Simulation summary

Compound, System, Theory, Remark, Size of the quadrupole coupling C_Q of ⁶⁷Zn (mean over 12 sites where that is Zn) [MHz], Size of the quadrupole coupling C_Q of ⁶⁷Zn (lowest of 12 sites where that is Zn) [MHz], Size of the quadrupole coupling C_Q of ⁶⁷Zn (highest of 12 sites where that is Zn) [MHz], Scatter (1σ) of the size of the quadrupole coupling C_Q of ⁶⁷Zn (over 12 sites where that is Zn) [MHz], Size of the quadrupole coupling C_Q of ⁶⁷Zn (mean over the 4 sites where it's bonded to 3 O) [MHz], Size of the quadrupole coupling C_Q of ⁶⁷Zn (mean over the 7 sites where it's bonded to 4 O) [MHz]
a-InGaZnO4 cooled at a rate of 270 × 10¹² K/s, metal atom (of those within 4 Å) whose 1s level changes most at interstitial H (charge +1), r2SCAN meta-GGA, such values missed their lab check; a learned potential made the glass; some sites include a lasting rearrangement of the glass, 34.5, 16.1, 52.2, 12.1, 48.3, 29.3